Calculated properties

Formula, Symmetry, expt., Theory, Result
AuLiCs3I5, "P1, triclinic", -, r²SCAN+rVV10, density 4.96 g/cm³; energy above competing phases 55 meV/atom; cohesive energy 2.83 eV/atom
CsAu, Pm-3m, density = 7.065 g/cm³ (CsCl type), r²SCAN+rVV10, density 7.45 g/cm³; cohesive energy 2.61 eV/atom
ZnCd3Te4, "I-42m, tetragonal", -, r²SCAN+rVV10, density 5.77 g/cm³; energy above competing phases 4 meV/atom; cohesive energy 2.48 eV/atom
Ruddlesden–Popper antiperovskite Li7O2Br3, -, -, r²SCAN+rVV10, density 3.24 g/cm³; energy above competing phases 18 meV/atom; cohesive energy 3.64 eV/atom
Ba2IrB, P21/c, -, DFT (PBE), density 6.50 g/cm³; energy above competing phases 51 meV/atom; cohesive energy 4.61 eV/atom; states at Fermi level 1.02 per eV per atom
NbSiSb, P4/nmm, -, DFT (r2SCAN), density 7.34 g/cm³; energy above competing phases -26 meV/atom; cohesive energy 4.99 eV/atom; states at Fermi level 0.15 per eV per atom
TiZr2Br6, "Cm, monoclinic", -, rev-vdW-DF2, density 5.44 g/cm³; energy above competing phases 15 meV/atom
PaRhPb, F-43m, -, DFT (r2SCAN), density 12.35 g/cm³; energy above competing phases 69 meV/atom; cohesive energy 5.42 eV/atom
GaPBr4Cl4, "I-4, tetragonal", -, r²SCAN+D4, density 2.90 g/cm³; energy above competing phases -4 meV/atom
PdK3H3, "P4/mbm, tetragonal", -, r²SCAN+rVV10, density 2.66 g/cm³; energy above competing phases 12 meV/atom; cohesive energy 2.32 eV/atom
SiP3, "Im-3, cubic", -, DFT (r2SCAN), density 2.98 g/cm³; cohesive energy 3.59 eV/atom; states at Fermi level 0.296 per eV per atom
WGe2, "Pnma, orthorhombic", "WGe2 (MoSi2 type, I4/mmm): density = 12.1 g/cm³ (X-ray density, Ge-rich limit of homogeneity range, X-ray powder diffraction)", DFT (r2SCAN), density 11.58 g/cm³; energy above competing phases 71 meV/atom; cohesive energy 5.17 eV/atom; states at Fermi level 0.11 per eV per atom